First-principles data

| crystal | space group | case | functional | remark | magnetic moment [μB/atom] |
|---|---|---|---|---|---|
| rhombohedral Gd2CCl | #166 | - | HSE06 | - | 3.63 |
| monoclinic Fe2CoPt3(110) slab | #10 | 9.2 Å thick layer | PBEsol | - | 1.51 |
| Cr3Pd7 | C2/m | - | r²SCAN | not the ground state | 1.07 |
| tetragonal Np2Ni2In | #127 | - | LDA (VWN) | not the ground state | 1.39 |
| WCo4Al | P-3m1 | (10-10) surface, 12.0 Å film | r²SCAN | - | 1.14 |
| TaCo3 | I4/mmm | - | HISS | - | 0.97 |
| Co4Cu | - | (110) slab, film thickness ~12 Å, {210}-oriented with respect to the parent cubic axes, Ru in place of the outermost Co | HSE06 | - | 1.59 |
| orthorhombic CrIr5(010) slab | #65 | 17.0 Å thick layer | HSE06 | - | 0.18 |
| MnNi5Zn6 | Immm | (001) surface, 11.3 Å film | HISS | - | 0.33 |
| tetragonal Sr2NiO3Cl(100) slab | #129 | 7.6 Å thick layer | HISS | - | 0.14 |
| LiVTiSe4 | Cm | - | r²SCAN | - | 0.29 |
| cubic Cr2Pt6B(111) slab | #225 | 18.4 Å thick layer | PBEsol | - | 0.76 |